Fe(1 1 1) slab (space group Fm-3m), slab thickness = 3.9 Å
functional: DFT-PBEsol
remark: doubtful
DOS near EF (about ±0.2 eV): 1.940 states/eV per atom

wulfenite (MoPbO4) (space group I41/a), (0 0 1) facet, slab thickness = 6.2 Å
functional: HSE06@PBE
calculated bandgap: 4.58 eV

AlCl3 (space group C2/m), point defect Zn_Al, 25% Zn doping, -1.5% biaxial strain in the (001) plane
functional: PBEsol+D3(BJ)
remark: doubtful: the moment doesn't fit the electron count, so bands are partly filled on this k-mesh
total magnetization of the cell: 0.868 μ_B
maximum local spin moment: 0.127 μ_B

rocksalt BaO(0 0 1) slab (space group Fm-3m), slab thickness = 8.4 Å
functional: DFT-PBE
E_vac − E_VBM: 3.08 eV
experiment: BaO (Fm-3m): ionisation energy = 5 eV (photoemission threshold)

WVS4 (space group P-6m2), point defect Va_W^{×}, 24-atom supercell, referenced to the pure elements
functional: PBE+D3(BJ)
formation energy E_f: 6.44 eV

Al2GaN3 (space group Cm), point defect Hg_Ga (site 2 of 2), substitution level 1/6
functional: DFT-PBEsol
remark: doubtful: a missing or small moment may come from starting with too little spin, or none
total magnetization of the cell: 0.000 μ_B
maximum local spin moment: 0.000 μ_B

GeBiTe2(11-20) slab (space group R-3m), slab thickness = 6.2 Å
functional: DFT-PBEsol
workfunction: 4.52 eV

YLuAsBi(11-20) slab (space group R3m), slab thickness = 6.3 Å
functional: DFT-PBE
average nearest-neighbor distance ⟨dNN⟩: 2.902 Å
slab thickness between the outermost nuclei: 4.934 Å
closest atom–atom distance: 2.790 Å

MoWGe2Si2 (space group C2/m)
functional: DFT-PBEsol
DOS near EF (about ±0.2 eV): 0.158 states/eV per atom

In4Se3S (space group P3m1), point defect Bi_Se (site 2 of 3), 8.33% Bi doping
functional: PBE+D3(BJ)
remark: doubtful: the moment doesn't fit the electron count, so bands are partly filled on this k-mesh
total magnetization of the cell: 0.556 μ_B
maximum local spin moment: 0.120 μ_B

Al4InP2As3 (space group R3m), point defect As_P^{×} (next to 3 Al and 1 In), periodic cell with 30 atoms
functional: DFT-PBEsol
mean radial displacement of the defect's first coordination shell (positive outward): 0.063 Å
maximum atomic displacement in the host lattice: 0.068 Å

ZrHfN(0 1 0) slab (space group Cmmm), slab thickness = 7.7 Å
functional: PET-MAD-S 1.6 (machine-learned potential)
surface energy γ: 2.35 J m-2

ZnCu3(1 1 0) slab (space group Pmmm), slab thickness = 8.4 Å
functional: DFT-PBEsol
remark: doubtful
DOS near EF (about ±0.2 eV): 0.316 states/eV per atom

orthorhombic SnCd2O4(0 1 0) slab, slab thickness = 5.0 Å
functional: DFT-PBEsol
calculated direct gap Eg,dir: 0.920 eV

ferroelectric TaLiO3(11-20) slab (space group R3c), slab thickness = 5.2 Å
functional: PBE0@PBE
calculated direct gap Eg,dir: 6.339 eV
experiment: bulk TaLiO3 (R3c): smallest direct gap = 4.9 eV (298 K)

VNbTa2Ti2C6 (space group Amm2)
functional: SevenNet-0 (machine-learned potential)
cell volume per atom: 10.6 Å³/atom